DFT results

| formula | symmetry | case | theory | remark | work function [eV] |
|---|---|---|---|---|---|
| TaNbMoMn(110) surface | #99 | 13.2 Å thin film | MS0 | doubtful: the cells may be in different spin or electronic states, so their differences needn't come from the stated change | 4.52 |
| Hf3CSb(100) surface | #63 | 3.5 Å thin film | GGA-PBEsol | - | 3.48 |
| La3FeC3(010) surface | #63 | 10.6 Å thin film | r²SCAN | doubtful | 2.37 |
| CeGa2(11-20) surface | #191 | 6.3 Å thin film | HSE | doubtful | 3.98 |